DFT results

- zinc-blende AlAs (F-43m), C on As's site next to a vacancy of As, charge 0, Cs symmetry, local vibrational mode: the highest of 11 found about its light atoms, mainly a stretch of Al-C: r²SCAN (remark: the defect has a further local mode, which wasn't calculated) fractional contribution of the defect's carbon atom to the kinetic energy of the mode 0.80, modal KE fraction (Al neighbour, 1.96 Å from defect C) 0.16, tilt of the defect C atom's oscillation direction away from ⟨111⟩ 25 degrees
- neutral hydrolysis of the Ge–H bond of SiGe in aqueous media (cluster model: Ge(GeH3)(SiH3)2–H), extra explicit H2O: 3, medium: pure water, mechanism: direct with no adduct: ωB97M-V/SMD//B3LYP-D4 (remark: this method missed its lab check) reactant complex (RC) electronic energy relative to infinitely separated reactants -23.5 kJ mol⁻¹, electronic energy of the transition state relative to the separated reactants (Ge-O forms, Ge-H breaks and H transfer) 162.4 kJ/mol, electronic energy ΔE of the product complex referenced to the free reactants 9.2 kJ mol⁻¹
- borophosphosilicate glass with three B and two P to 14 Si (modelled as Si28B6P4O75), reaction P-O + H2S → P-SH + H-O of one molecule with one P-O bond, at one 1.56 Å bond picked as typical, with the attacked P bonded to 4 O, and the leaving O to 1 P and 1 Si at an angle of 134° to the bond: PBE0-D3(BJ) on r2SCAN+rVV10 geometries (remark: the same calculation in r2SCAN+rVV10 missed its lab check on reaction energies; the glass is a bond-switching model) energy change on reaction, starting from the free gas and the gas-free glass (negative when favoured) 0.69 eV
- the reaction Ir(acac)(CO)2* → Ir(acac)(CO)* + CO* on Ir(211) precovered with 7.7 CO per nm², 1.82 nm² cell, acac: acetylacetonate: harmonic transition-state theory on optB88-vdW//rev-vdW-DF2 (remark: the same calculation in rev-vdW-DF2 missed its lab check on clean surfaces' barriers; may be too fast, as any rise to the separated fragments isn't counted) log10 of the reactive sticking coefficient at 300 °C, neglecting site blocking by the layer 0.0
- m-zirconium dioxide, La_Zr-Nb_Zr, charge -1, spin 1/2, about C1 symmetry, nucleus: Zr with 7 O at 2.06 to 2.27 Å, 3.4 Å from the atom with the most spin: PBEsol on HSE06 geometries (remark: not checked against measurements) e²qQ/h (⁹¹Zr) -22.7 MHz
- c-silicon, S_Si-Sb_Si, spin state with total moment 0 μB for defect charge +1 and 1 μB for defect charge 0: HSE (remark: it has rearranged away from the named sites; depends on the cell's size) mass-weighted displacement ΔQ between charge states +1 and 0 0.54 amu^½ Å, maximum ionic displacement between the +1 and 0 charge states 0.06 Å
- amorphous In-Ga-Zn-O (In:Ga:Zn = 4:1:1), O atom (bonded to 3 In at 2.08 to 2.14 Å), defect-free quenched configuration #5: LAK on r2SCAN geometries (remark: such values missed their lab check; a learned potential made the glass) ¹⁷O quadrupolar coupling constant C_Q 3.78 MHz
- gas-phase dissociation BCl2(hfac)⁻ → BCl2⁻ + hfac, hfac: hexafluoroacetylacetonato: ωB97M-V//ωB97X-D3(BJ) (remark: not checked against measurements) ΔE_diss(0 K) 7.16 eV
- Ge dangling bond bonded to two Si atoms and one Ge atom near the interface between SiO2 and fully relaxed Si0.75Ge0.25(001), 0.9 Å into the Si0.75Ge0.25 from interface 1, total charge +1, reaction: Ge-H → bare Ge + H in a nearby bond: r²SCAN (remark: one path at one site in one model; the same calculation in HSE06 missed its lab check) transition-state energy relative to the neutral passivated site and a hole at the Si0.75Ge0.25 valence-band maximum 2.52 eV
- the reaction Rh(CH2CHCHCH2)(Cp)* → Rh(Cp)* + CH2CHCHCH2* on Rh(100): optB88-vdW//rev-vdW-DF2 (remark: the same calculation in rev-vdW-DF2 missed its lab check; it probably has a faster way to split) ETS − E(gas-phase reactant) -3.17 eV
- N on O's site near the interface of amorphous HfO2 on amorphous InGa3Zn2O8, 0.6 Å into the amorphous InGa3Zn2O8 from interface 1, at a site bonded to 1 Ga + 1 Hf + 1 Zn: TASK (remark: one site in one model; a metastable level in HSE06; the glass itself may hold the carrier; includes a wider rearrangement of the stack; not converged with the cell's size; the same calculation in HSE06 missed its lab check) +1/0 trap level above the valence band edge of amorphous InGa3Zn2O8 1.96 eV
- interstitial H near the interfaces of Hf0.5Zr0.5O2 on an interfacial SiO2 layer on Si(001), 0.7 Å inside amorphous SiO2 from interface 1 between SiO2 and the upper (001) surface of Si, coordinated by 2 Si (q = +1) or 1 Si (q = -1): TASK (remark: one site in one model; not converged with the cell's size; its depth differs with its charge; the same calculation in HSE06 missed its lab check) Fermi energy relative to the Si VBM at which charge states +1 and -1 are equally stable 0.47 eV
- 2H-MoS2 (P63/mmc), N on S's site next to Nb on Mo's site, 2H polytype, at the measured lattice, charge 0, atom: Nb with 1 N at 2.02 Å and 5 S at 2.46 to 2.49 Å, part of the defect: PBEsol ΔSCF on r2SCAN geometries (remark: such values missed their lab check, which had only other elements) Nb 3d BE shift referenced to the niobium-on-molybdenum defect with charge -1 0.40 eV
- non-crystalline Ga-Zn oxide of metal composition Ga:Zn = 1:1, Ga atom (bonded to 4 O; 3.78 Å from the defect) at an O vacancy (charge 0; the missing O was bonded to 1 Ga and 3 Zn; nearest metals Zn at 1.5 Å, Zn at 1.6 Å, Zn at 1.9 Å, Ga at 1.9 Å and Zn at 3.7 Å): r²SCAN (remark: such values missed their lab check; a learned potential made the glass) ⁷¹Ga quadrupole coupling constant (C_Q) -12.6 MHz, quadrupolar asymmetry parameter ηQ 0.60
- one H atom on free-standing monolayer h-BN with a four-atom hole (one N and its three neighbours) whose 6 rim atoms each carry one H: r2SCAN+rVV10 (remark: barely checked against measurements) E(host) + E(free atom) − E(host + atom) at the lowest-energy site 0.11 eV, adsorption energy vs ½ H2 at the lowest-energy site 2.22 eV, energy of the most stable site referenced to the pristine-sheet adatom -0.04 eV
- amorphous In-Ga-Zn-O (In:Ga:Zn = 3:2:1), O atom (of a hydroxyl; neighbours Ga at 1.86 Å (which has 5 O), Ga at 2.02 Å (5 O); H at 1.054 Å; 1.05 Å from the defect) at an O vacancy with two H 2.1 and 4.1 Å away (charge +2; as one H on metal and a hydroxyl; the missing O was bonded to 1 In and 2 Ga; the metals nearest to the vacant site are Ga at 2.4 Å, In at 2.5 Å, Ga at 2.6 Å, In at 3.2 Å and In at 3.3 Å): r2SCAN ΔSCF (remark: a learned potential made the glass; without the cell's charged background, about 0.2 eV higher per unit of positive charge) O 1s core-level shift (CLS) from the mean O binding energy in the pristine film 1.00 eV
- the aqueous cleavage of the Si-C bond of SiF3-C6H5 (a cluster model of a low-k film, as made or after a plasma) by acid hydrolysis with H3O⁺, 3 further explicit waters, etchant at 1 mol/L, associative path: r2SCAN-D4/SMD//B3LYP-D4 (remark: this method missed its lab check; the change with temperature is unreliable; probably too high, as the hydronium must stay beside the bond) log10 of the Eyring rate constant per bond (s⁻¹) at 80 °C and 1 M etchant -7.5, log10 of the Eyring rate constant per bond (s⁻¹) at 160 °C and 1 M etchant -5.7
- beta-gallium(III) oxide (C2/m), Ti_Ga, charge 0, spin 1/2, on the Ga site with 6 O at a mean 2.00 Å, about Cs symmetry, nucleus: Ga with 6 O at 1.93 to 2.07 Å, 3.07 Å from the atom with the most spin, mean of 2 alike: HSE (remark: the sign means little, as η is near 1) CQ(⁶⁹Ga) -7.13 MHz, electric field gradient asymmetry parameter 0.97
- vapor-phase conversion of MoO2F2 and BCl3 into MoO2ClF and BCl2F by exchange of ligands: ωB97M-V//ωB97X-D3(BJ) Eckart tunneling coefficient of the highest-lying transition state at 100 °C 1, Eckart tunneling coefficient of the highest-lying transition state at 200 °C 1, Eckart tunneling coefficient of the highest-lying transition state at 300 °C 1, Eckart tunneling coefficient of the highest-lying transition state at 400 °C 1
- the aqueous cleavage of the Zn-Se bond of Zn(OH)(H2O)2-SeH (a cluster model of ZnSe) by acid hydrolysis with H3O⁺, 3 further explicit waters, etchant at 1 mol/L, hydrolysis: ωB97M-V/SMD//B3LYP-D4 (remark: this method missed its lab check; includes the metal's uptake of water; the metal may hold too few waters) relative Gibbs energy of the pre-reactive complex (25 °C, separated reactants as zero) -44.5 kJ mol⁻¹, free energy barrier to Zn–Se bond breaking measured from the isolated reactants at 25 °C 1.8 kJ mol⁻¹, ΔG(separated reactants → product complex) at 25 °C -18.9 kJ mol⁻¹
- bare Mo(110) surface, band of the C-H stretch of CH bonded to two C and Mo (the lower in wavenumber of 2 such; one mode per cell) at the reacting site after the step aniline → NHPh* + H* (aniline dissociates at a bond to H), cell area 1.1 nm²: r2SCAN+rVV10 (remark: such values missed their lab check in r2SCAN+rVV10; the product may have lower forms) harmonic vibrational wavenumber ν̃ 3014 cm⁻¹, anharmonic frequency (Morse estimate) 2877 cm⁻¹, harmonic frequency with H replaced by D 2222 cm⁻¹
- reaction Si2Cl6* → 2 SiCl3* on Si-terminated tetragonal MoSi2(112) precovered with 1.8 C6H6 per nm², surface cell area 1.65 nm²: harmonic transition-state theory on r2SCAN+rVV10//rev-vdW-DF2 (remark: the same calculation in rev-vdW-DF2 missed its lab check on clean surfaces' barriers; only an estimate, as no saddle converged; may be too fast, as any rise to the separated fragments isn't counted; further bonds break past the saddle) log10 k_fwd (s⁻¹) at 200 °C -2.3, log10 k_fwd (s⁻¹) at 300 °C 0.2, log10 k_fwd (s⁻¹) at 400 °C 2.0, log10 of the reactive sticking coefficient at 300 °C, neglecting site blocking by the layer -10.7
- bare Al(111) surface, band of the umbrella of CH3 bonded to N (2 modes per cell) at the reacting site after the step SiMe3* → SiMe2* + Me* (earlier: SiMe3(NMe2) dissociates at its bond to NMe2), cell area 1.1 nm²: rev-vdW-DF2 (remark: such values missed their lab check in r2SCAN+rVV10; the product may have lower forms) intensity-weighted mean harmonic frequency 1388 cm⁻¹
- V_O + N near the interface of a-HfO2 on a-SiO2, distance from interface 1 into the amorphous HfO2: 1.2 Å: HISS (remark: one site in one model; a nearby site is lower; a lower state of another sort isn't counted; a lower structure may be missing; the passivant doesn't stay bonded at the defect; includes a wider rearrangement of the stack; an unsure charge correction; not checked against measurements) Eb(N) at EF = EV of a-HfO2 (vs. free N atom, Eb > 0 means bound) 8.90 eV